Simulation summary

According to SCAN, Sn$_{6}$SiO$_{8}$ in F-43m (remark: doubtful: it includes the strain energy of another functional's geometry) has a formation energy of -1.69 eV/atom.

At the r2SCAN+rVV10 level, ZrNiSi$_{2}$ in P4mm shows a density of states within about 0.4 eV of the Fermi level of 0.347 states/eV per atom.

At the rev-vdW-DF2 level, Ag$_{2}$FeSiS$_{4}$ in Fmm2 shows a largest spin moment on one atom of 3.059 μB.

According to PET-MAD-S 1.6 (machine-learned potential), Al$_{6}$P$_{3}$As$_{2}$Sb in P3m1 (remark: without LO-TO splitting) has a highest zone-center phonon frequency of 458 cm-1.